[DFT-LDA] SrGe2S3 (P-3m1): electron effective mass = 0.23 m_e
[DFT-LDA] RbInO2 (R-3m): electron effective mass = 0.27 m_e